Simulation summary

crystal  case  functional  remark  result
the transition state of the gas-phase reaction Al(CH3CH(CH3)O)(CH3)2 + Si(NH2)4 → Al(CH3)2(NH2) + Si(NH2)3(OCH(CH3)2)  singlet path, step 2 of 2; second reactant: a molecular model of an amino group; surface modeled: silicon nitride  ωB97X-D3(BJ)  -  Al–O distance (bond broken in the reaction) 1.94 Å; Al-O Mayer bond order (bond broken by the reaction) 0.46; Si–N distance (bond broken in the reaction) 2.83 Å; Si-N Mayer bond order (bond broken by the reaction) 0.11; r(Al–N) for the bond made in the reaction 1.85 Å; Al–N Mayer BO (bond made in the reaction) 0.91
β-Si3N4(0001) (6.0 NH2/nm², 6.0 NH/nm²)  surface N atom (bonded to 2 H and Si, and to C of the adsorbate; donating 2 H bonds to N; 0.1 Å below the adsorbate-free surface's top heavy atom) beside intact adsorbed hexafluoroacetylacetone (enol), θ = 0.67 nm⁻²  PBEsol ΔSCF on r2SCAN+rVV10 geometries  its lab check passed, but had no case like this; at best metastable, as a reacted form is lower  N 1s BE (vs. E_vac of the adsorbate-free surface, one-point calibration to experiment) 403.80 eV; ΔEB(N 1s) relative to the substrate line 3.24 eV
wurtzite AlN with 12.5% Zn and 4.17% W on the cation sublattice  cell and ions relaxed to zero stress, single Al40Zn6W2N48 SQS cell  r2SCAN+rVV10  not checked against measurements  lattice constant a 3.141 Å; lattice constant c 5.013 Å
corundum (Al2O3)  Al-site vacancy, charge +1, spin 1, about C1 symmetry, nucleus: O with 3 Al at 1.87 to 1.93 Å, with the most spin, mean of 2 alike  DD-PBE0 on HSE06 geometries  the state is in doubt  a_iso(¹⁷O) -28.5 MHz; ¹⁷O anisotropic hfi parameter (A∥ − a)/2 -63.7 MHz; ¹⁷O CQ -13.9 MHz; spin density integrated over the atom's Voronoi cell 0.822 electrons
the reaction CH3C(CH2)OH* → CH2C(CH2)OH* + H* on Cu(111)  -  r2SCAN+rVV10//rev-vdW-DF2  not checked against measurements  ΔE_rxn (species adsorbed separately) 0.21 eV
the second transition state in the aqueous cleavage of the Si-O bond of Si(OH)3-OSi(OH)F2 (a cluster model of SiO2) by water (helped by H3PO4)  3 further explicit waters, etchant at 1 mol/L, associative path; at this point: H transfer  ωB97M-V/SMD//B3LYP-D4  -  Wiberg bond index of the Si–O bond to the leaving group 0.52; intrinsic atomic orbital (IAO) charge on the Si center 1.89 e; IAO atomic charge on the departing O atom -1.03 e
gaseous Ta(CF3)F4  -  PBE0-D3(BJ)  -  R(Ta-C), central atom-ligand 2.198 Å; minimum Ta-F distance from the central atom to a ligand 1.836 Å; d_max(Ta-F), center to ligand 1.862 Å; IAO partial charge of the central Ta atom 2.07 e; Q_Bader of the central Ta 3.08 e
a free-standing (11-20) film of 3 cation layers cut from wurtzite (P63mc) AlN  bare  r2SCAN+rVV10  not checked against measurements  σ_surf along the 4.97 Å cell vector (tension-positive convention) -0.14 N/m; surface stress component perpendicular to the 4.97 Å axis (positive in tension) -0.06 N/m; shear surface stress along the 4.97 Å cell edge (absolute value) 0.00 N/m